Computed values

With PBEsol (partly with r²SCAN force constants) + Boltzmann transport (3- and 4-phonon and isotope scattering), we obtain for α-beryllia (300 K, relaxation-time approximation) a phonon mean free path at 10% cumulative thermal conductivity of 54 nm, a phonon mean free path at 50% cumulative thermal conductivity of 91 nm and a phonon mean free path at 90% cumulative thermal conductivity of 1100 nm.

With HSE06 (partly with r²SCAN force constants) + Boltzmann transport (3- and 4-phonon and isotope scattering), we obtain for wurtzite InN (space group P63mc) (300 K, relaxation-time approximation) a phonon mean free path at 10% cumulative thermal conductivity of 60 nm, a phonon mean free path at 50% cumulative thermal conductivity of 300 nm and a phonon mean free path at 90% cumulative thermal conductivity of 3900 nm.